PET-OMAD-S (machine-learned potential) run on Al4CuRh (space group I422, tetragonal), +2% uniaxial strain along [001], other dimensions held finished: strain energy = 3.079 meV per atom, uniaxial stress (+ tensile, − compressive) = 3.174 GPa
DFT-PBE run on NiLa2SiO6 (space group P-1, triclinic) finished: net magnetic moment μ = 0.2 μ_B/atom
GW (G0W0@PBEsol) run on YAl3Ga2N6 (space group P3m1), -2.4% biaxial strain in the (0001) plane finished: computed minimum direct band gap = 1.701 eV
DFT-PBE run on SnHfNi2O6 (space group R3, rhombohedral) finished: density = 7.383 g/cm^3, ⟨dNN⟩ = 2.055 angstrom, lattice parameter a = 5.316 angstrom, cell parameter along the c axis = 14.07 angstrom, average distance from the Sn site to its 6 nearest neighbors = 2.123 angstrom